Computed values

formula, symmetry, method, formation enthalpy [eV/atom]
Ga₄Al₃InSb₈, P3m1, DFT-PBE, -0.14